Sr3AgIn, thin film exposing the (001) face, ~11 Å slab cut parallel to {110} of the tetragonal parent structure, with Tl occupying the outermost In sites by DFT (PBEsol) → mean nearest-neighbor separation 3.249 Å, thickness d from the bottommost to the topmost atom 8.604 Å, separation between a replacement atom and the closest atom in the rest of the thin film 3.318 Å
Cu4NiAgAl6 (space group I4/mmm) by PET-OMat-S (machine-learned potential) (remark: doubtful: the cell and its end members may not have kept one structure) → energy of mixing ΔE_mix (reference states: Cu2NiAl3 and Cu2AgAl3, both in space group P4/mmm) 39.01 meV per atom
HfSn2GeO8 (space group P-4m2) by hybrid DFT (HSE06) → calculated largest energy gap near the Fermi level 3.456 eV, calculated energy of the lowest unoccupied state relative to the highest occupied state 3.456 eV
YPdZnGe2 (space group I-4m2), Sb_{Ge}, site fraction 1/10 by rev-vdW-DF2 (remark: doubtful: it includes the strain energy of another functional's geometry) → ΔE_sub 0.8 eV
Mn4FePtNi4 (space group P4/m) by DFT (r2SCAN) → bulk modulus K 161 GPa
HfPt2Pb (space group P4/mmm) by DFT-LDA → average volume per atom 18 Å3/atom
ZrRuAl(10-10) slab (space group P-62m), d_slab = 8.4 Å by r²SCAN+SOC (remark: doubtful) → average DOS within approximately ±0.2 eV of the Fermi level 0.405 states/eV per atom
Ba8CuGa2 (space group C2/m) by DFT-LDA → average DOS within approximately ±0.4 eV of the Fermi level 0.979 states/eV per atom
Fe6CoNi (space group R-3m), neutral Co_{Fe} (next to 8 Fe), 32-atom supercell, elemental reference states by SevenNet-l3i5 (machine-learned potential) → E_form -0.1 eV
Na2ScO6I(11-20) slab (space group R-3), d_slab = 5.5 Å by HISS → calculated band gap E_g 3.7 eV
spinel nickel germanate by evGW0@r²SCAN → calculated largest energy gap near the Fermi level 3.814 eV, calculated energy of the lowest unoccupied state relative to the highest occupied state 3.814 eV
Fe5Si (space group P2/m) by DFT-LDA → net magnetization 1.3 μB per atom
GaPb5STe5 (space group P1), distant pair by hybrid DFT (HSE06) → calculated largest energy gap near the Fermi level 0.910 eV, calculated energy of the lowest unoccupied state relative to the highest occupied state 0.910 eV
Nb4Pt5Sn5 (space group P1), Zn substituting for Pt (7-fold site), 1 in 10 by SOGGA11 (remark: doubtful: the moment doesn't fit the electron count, so bands are partly filled on this k-mesh) → net spin magnetic moment per cell 0.604 μ_B, maximum local spin moment 0.128 μ_B
Ni2InSn2 (space group Pmmn) by r²SCAN+rVV10 → calculated band gap E_g 0.0 eV
La3AuAg3(100) slab (space group Imm2), d_slab = 5.6 Å by optPBE-vdW (remark: doubtful: it includes the strain energy of another functional's geometry) → γ_surf 0.9 J/m²
CuZnCr4S8 (space group I-4m2), neutral Cu_{i}, calculated in a cell of 28 atoms by DFT (r2SCAN) → average DOS within approximately ±0.4 eV of the Fermi level 0.246 states/eV per atom, degree of spin polarisation around E_F 75.11 %, net spin magnetic moment per cell 23.02 μ_B, maximum local spin moment 2.851 μ_B
NaFe2Sb2 (space group I4/mmm) by DFT (PBEsol) → a-axis length 3.469 Å, length of lattice vector c 17.04 Å, ρ 6.127 g/cm^3, mean nearest-neighbor separation 2.697 Å, min. internuclear distance 2.453 Å
Al6Ge5 (space group R-3c), Mo substituting for Al, 1 in 24 by hybrid DFT (HSE06) (remark: doubtful: it includes the strain energy of another functional's geometry) → ΔE_sub 2.4 eV
W2MoSi5C8 (space group R3m), Ge_{C} (site 1 of 8), with 4.17% germanium by hybrid DFT (HSE06) (remark: doubtful: the cells may differ in a second way, such as a distortion that only some of them made, so their differences needn't come from the stated change) → average DOS within approximately ±0.4 eV of the Fermi level 0.224 states/eV per atom
IrAg2Zn6 (space group C2/m) by SevenNet-l3i5 (machine-learned potential) → formation energy -0.1 eV per atom
HfAsP (space group P4/nmm), Zr_{Hf}, site fraction 1/8 by DFT (r2SCAN) (remark: doubtful: the cells may differ in a second way, such as a distortion that only some of them made, so their differences needn't come from the stated change) → average distance from the impurity site to the 9 nearest atoms 2.791 Å
Mg2MnCl6 (space group C2/m), ultrathin sheet, N = 2 layers by HISS → calculated band gap E_g 6.0 eV
MnFe3Co(010) slab (space group Cmmm), d_slab = 9.9 Å by HISS (remark: doubtful: it includes the strain energy of another functional's geometry) → γ_surf 1.9 J/m²
BaO6Cl2 (space group Fdd2), S_{O} (site 2 of 3), site fraction 1/24 by hybrid DFT (HSE06) → mean separation between the doped site and its nearest neighbour (NN) 2.021 Å, relative change in volume per atom 2.582 %
Pb3ZnSTe3(010) slab (space group Amm2), d_slab = 11.8 Å by HSEsol → calculated band gap E_g 1.6 eV
YScIr(010) slab (space group Pnma), d_slab = 12.7 Å by DFT (r2SCAN) → E_vac − E_F 3.2 eV
La2Au4Ga3Si (space group P-4m2), neutral N_{i}, calculated in a cell of 30 atoms by DFT (r2SCAN) → largest displacement magnitude among host-lattice atoms 0.368 Å
ordered HfSe1.5Te0.5 (space group C2/m), neutral O_{i}, calculated in a cell of 24 atoms by r²SCAN+D3(BJ) → average DOS within approximately ±0.4 eV of the Fermi level 0.055 states/eV per atom
FeCo3Al2 (space group P4/mmm) by DFT (PBEsol) → a-axis length 2.824 Å, length of lattice vector c 8.446 Å
Ti3Ru (space group Cmcm), (010) surface, 17.7 Å film by HSE12s → E_vac − E_F 4.2 eV
TaCoNiAl (space group F-43m), (110) surface, 8.3 Å film by DFT (r2SCAN) → γ_surf 2.1 J/m²